Within r2SCAN, an H atom (neighbours Ga at 1.60 Å (which has 3 O), Zn at 1.82 Å (4 O); nearest O at 2.50 and 2.62 Å) at interstitial H (charge -1; as H on metal; nearest metals Ga at 1.6 Å, Zn at 1.8 Å, Zn at 2.9 Å, Ga at 3.1 Å and Zn at 3.5 Å) in InGaZnO₄ (amorphous) (remark: such values missed their lab check, which had only other elements; a learned potential made the glass; usually not the lowest form at this charge; includes a lasting rearrangement of the glass) is found to have a ²H C_Q of 0.059 MHz and a quadrupolar asymmetry of 0.49.